First-principles data

According to transition-state theory on r2SCAN+rVV10, the reaction [C12H28NSi]* + Ru(EtCp)2 → EtCp* + [C12H28NSi]Ru(EtCp)* (Ru(EtCp)2 = bis(ethylcyclopentadienyl)ruthenium) at a full inhibitor layer of (dimethylamino)dimethyl(octyl)silane (bound by SiMe2(nOct)(NMe2) → SiC12H28N* + ½ H2; 1.1 per nm²), less one molecule per cell, on clean TiN(100) (surface cell area 1.78 nm², p = 10 Pa) (remark: not checked against measurements; from a constrained structure, not a true saddle; its electronic state is in doubt; with estimated vibrations) has a log10 of the prefactor of the reaction from the adsorbed state in s⁻¹ at 250 °C of 13.5 and a log10[k(250 °C)/s⁻¹] for the adsorbed precursor state reacting of -37.4.